Simulation summary

an isolated pair of neutral Be and Sr atoms, lowest electronic state found, spin-unrestricted by scalar-relativistic LDA (remark: unlike r2SCAN's) -> Nα − Nβ at R = 0.25 Å 0.00, Nα − Nβ at R = 0.3 Å 2, Nα − Nβ at R = 2.6 Å 0.00
an isolated pair of neutral Cr and Cu atoms, lowest electronic state found, spin-unrestricted by scalar-relativistic r²SCAN -> Nα − Nβ at R = 2 Å 5, Nα − Nβ at R = 2.2 Å 5
isolated neutral B–Co atom pair, lowest-energy state found, separate α and β spatial orbitals by scalar-relativistic LDA (remark: unlike r2SCAN's) -> Nα − Nβ at R = 0.2 Å 0.00, Nα − Nβ at R = 0.4 Å 0.00, Nα − Nβ at R = 0.45 Å 0.00, Nα − Nβ at R = 0.5 Å 0.00, Nα − Nβ at R = 0.6 Å 0.00, Nα − Nβ at R = 1.3 Å 0.00
an isolated pair of neutral In and Te atoms, lowest electronic state found, spin-unrestricted by scalar-relativistic r²SCAN -> Nα − Nβ at R = 1.4 Å 1, Nα − Nβ at R = 1.5 Å 1, Nα − Nβ at R = 1.6 Å 1, Nα − Nβ at R = 1.8 Å 1, Nα − Nβ at R = 2 Å 1, Nα − Nβ at R = 2.2 Å 1
an isolated pair of neutral Li and K atoms, lowest electronic state found, spin-unrestricted by scalar-relativistic ωB97M-V (remark: unlike r2SCAN's) -> Nα − Nβ at R = 0.125 Å 2
isolated neutral As–Ir atom pair, lowest-energy state found, separate α and β spatial orbitals by scalar-relativistic Hartree-Fock (remark: unlike r2SCAN's) -> Nα − Nβ at R = 1.2 Å 2, Nα − Nβ at R = 1.8 Å 2, Nα − Nβ at R = 2 Å 2
isolated neutral Li–Nb atom pair, lowest-energy state found, separate α and β spatial orbitals by scalar-relativistic CCSD(T) (remark: unlike r2SCAN's) -> Nα − Nβ at R = 1.8 Å 4, Nα − Nβ at R = 2 Å 4
isolated neutral P–Co atom pair, lowest-energy state found, separate α and β spatial orbitals by scalar-relativistic LDA (remark: unlike r2SCAN's) -> Nα − Nβ at R = 1.2 Å 0.00, Nα − Nβ at R = 1.6 Å 0.00, Nα − Nβ at R = 1.8 Å 0.00, Nα − Nβ at R = 2 Å 2
isolated neutral He–Mo atom pair, lowest-energy state found, separate α and β spatial orbitals by scalar-relativistic r²SCAN -> Nα − Nβ at R = 0.3 Å 4, Nα − Nβ at R = 0.35 Å 4, Nα − Nβ at R = 0.4 Å 4, Nα − Nβ at R = 0.45 Å 2, Nα − Nβ at R = 0.5 Å 2, Nα − Nβ at R = 0.6 Å 2
an isolated pair of neutral Ga and Mo atoms, lowest electronic state found, spin-unrestricted by scalar-relativistic r²SCAN -> Nα − Nβ at R = 0.7 Å 1, Nα − Nβ at R = 0.8 Å 1, Nα − Nβ at R = 0.9 Å 1, Nα − Nβ at R = 1 Å 1, Nα − Nβ at R = 1.1 Å 1, Nα − Nβ at R = 1.2 Å 1
an isolated pair of neutral Kr and Rb atoms, lowest electronic state found, spin-unrestricted by scalar-relativistic r²SCAN -> Nα − Nβ at R = 0.3 Å 1, Nα − Nβ at R = 0.35 Å 1, Nα − Nβ at R = 0.4 Å 1, Nα − Nβ at R = 0.45 Å 1, Nα − Nβ at R = 0.5 Å 1, Nα − Nβ at R = 0.6 Å 1
an isolated pair of neutral Hf and Os atoms, lowest electronic state found, spin-unrestricted by scalar-relativistic r²SCAN -> Nα − Nβ at R = 1.8 Å 0.00, Nα − Nβ at R = 2 Å 0.00
isolated neutral Be–Mg atom pair, lowest-energy state found, separate α and β spatial orbitals by scalar-relativistic r²SCAN -> Nα − Nβ at R = 0.7 Å 2, Nα − Nβ at R = 0.8 Å 2, Nα − Nβ at R = 0.9 Å 2, Nα − Nβ at R = 1 Å 2, Nα − Nβ at R = 1.1 Å 2, Nα − Nβ at R = 1.2 Å 2
isolated neutral Rh–Cd atom pair, lowest-energy state found, separate α and β spatial orbitals by scalar-relativistic Hartree-Fock (remark: unlike r2SCAN's) -> Nα − Nβ at R = 0.35 Å 5, Nα − Nβ at R = 0.45 Å 7, Nα − Nβ at R = 1.1 Å 5, Nα − Nβ at R = 2 Å 3, Nα − Nβ at R = 2.2 Å 3, Nα − Nβ at R = 2.4 Å 3
isolated neutral He–Sc atom pair, lowest-energy state found, separate α and β spatial orbitals by scalar-relativistic r²SCAN -> Nα − Nβ at R = 0.6 Å 3, Nα − Nβ at R = 0.7 Å 3, Nα − Nβ at R = 0.8 Å 1, Nα − Nβ at R = 0.9 Å 1, Nα − Nβ at R = 1 Å 1, Nα − Nβ at R = 1.1 Å 1
isolated neutral Zn–Mo atom pair, lowest-energy state found, separate α and β spatial orbitals by scalar-relativistic r²SCAN -> Nα − Nβ at R = 1.3 Å 2, Nα − Nβ at R = 1.4 Å 2, Nα − Nβ at R = 1.5 Å 4, Nα − Nβ at R = 1.6 Å 4, Nα − Nβ at R = 1.8 Å 6, Nα − Nβ at R = 2 Å 6
isolated neutral Ca–Kr atom pair, lowest-energy state found, separate α and β spatial orbitals by scalar-relativistic r²SCAN -> Nα − Nβ at R = 3.25 Å 0.00, Nα − Nβ at R = 3.5 Å 0.00, Nα − Nβ at R = 3.75 Å 0.00, Nα − Nβ at R = 4 Å 0.00
isolated neutral B–Cu atom pair, lowest-energy state found, separate α and β spatial orbitals by scalar-relativistic r²SCAN -> Nα − Nβ at R = 0.35 Å 2, Nα − Nβ at R = 0.4 Å 2, Nα − Nβ at R = 0.45 Å 2, Nα − Nβ at R = 0.5 Å 2, Nα − Nβ at R = 0.6 Å 2, Nα − Nβ at R = 0.7 Å 2
isolated neutral Zn–Os atom pair, lowest-energy state found, separate α and β spatial orbitals by scalar-relativistic Hartree-Fock (remark: unlike r2SCAN's) -> Nα − Nβ at R = 1.5 Å 4, Nα − Nβ at R = 1.6 Å 4
isolated neutral Rb–Os atom pair, lowest-energy state found, separate α and β spatial orbitals by scalar-relativistic r²SCAN -> Nα − Nβ at R = 0.35 Å 3, Nα − Nβ at R = 0.4 Å 1, Nα − Nβ at R = 0.45 Å 1, Nα − Nβ at R = 0.5 Å 1, Nα − Nβ at R = 0.6 Å 1, Nα − Nβ at R = 0.7 Å 1
an isolated pair of neutral Nb and Tc atoms, lowest electronic state found, spin-unrestricted by scalar-relativistic r²SCAN -> Nα − Nβ at R = 0.3 Å 2, Nα − Nβ at R = 0.35 Å 0.00, Nα − Nβ at R = 0.45 Å 2, Nα − Nβ at R = 0.5 Å 2, Nα − Nβ at R = 0.6 Å 2, Nα − Nβ at R = 0.7 Å 2
an isolated pair of neutral Na and Cs atoms, lowest electronic state found, spin-unrestricted by scalar-relativistic Hartree-Fock (remark: the basis may hold a barely bound electron too tightly; unlike r2SCAN's) -> Nα − Nβ at R = 0.35 Å 2
isolated neutral N–Cs atom pair, lowest-energy state found, separate α and β spatial orbitals by scalar-relativistic Hartree-Fock (remark: unlike r2SCAN's) -> Nα − Nβ at R = 0.25 Å 0.00, Nα − Nβ at R = 1.8 Å 2
isolated neutral Ni–Zn atom pair, lowest-energy state found, separate α and β spatial orbitals by scalar-relativistic Hartree-Fock (remark: unlike r2SCAN's) -> Nα − Nβ at R = 1.6 Å 2
an isolated pair of neutral Be and Ar atoms, lowest electronic state found, spin-unrestricted by scalar-relativistic r²SCAN -> Nα − Nβ at R = 3.5 Å 0.00
an isolated pair of neutral Ne and Zn atoms, lowest electronic state found, spin-unrestricted by scalar-relativistic r²SCAN -> Nα − Nβ at R = 2.8 Å 0.00, Nα − Nβ at R = 3 Å 0.00
isolated neutral Co–Bi atom pair, lowest-energy state found, separate α and β spatial orbitals by scalar-relativistic r²SCAN -> Nα − Nβ at R = 0.8 Å 2, Nα − Nβ at R = 0.9 Å 2, Nα − Nβ at R = 1 Å 2, Nα − Nβ at R = 1.1 Å 2, Nα − Nβ at R = 1.2 Å 2, Nα − Nβ at R = 1.3 Å 2
isolated neutral Ti–La atom pair, lowest-energy state found, separate α and β spatial orbitals by scalar-relativistic r²SCAN -> Nα − Nβ at R = 0.3 Å 1, Nα − Nβ at R = 0.35 Å 1, Nα − Nβ at R = 0.4 Å 1, Nα − Nβ at R = 0.5 Å 1, Nα − Nβ at R = 0.6 Å 1, Nα − Nβ at R = 0.7 Å 1
isolated neutral Mn–Cs atom pair, lowest-energy state found, separate α and β spatial orbitals by scalar-relativistic CCSD(T) (remark: less sure, as one determinant describes the pair poorly; unlike r2SCAN's) -> Nα − Nβ at R = 1.6 Å 2
isolated neutral Y–Ta atom pair, lowest-energy state found, separate α and β spatial orbitals by scalar-relativistic PBE0 (remark: unlike r2SCAN's) -> Nα − Nβ at R = 1.4 Å 2, Nα − Nβ at R = 1.5 Å 2, Nα − Nβ at R = 1.6 Å 2, Nα − Nβ at R = 1.8 Å 2
an isolated pair of neutral Ru atoms, lowest electronic state found, spin-unrestricted by scalar-relativistic Hartree-Fock (remark: unlike r2SCAN's) -> Nα − Nβ at R = 0.45 Å 4, Nα − Nβ at R = 0.5 Å 6, Nα − Nβ at R = 0.8 Å 6, Nα − Nβ at R = 0.9 Å 6, Nα − Nβ at R = 1 Å 6, Nα − Nβ at R = 1.8 Å 4
isolated neutral Se–La atom pair, lowest-energy state found, separate α and β spatial orbitals by scalar-relativistic MP2 (remark: unlike r2SCAN's) -> Nα − Nβ at R = 1.1 Å 1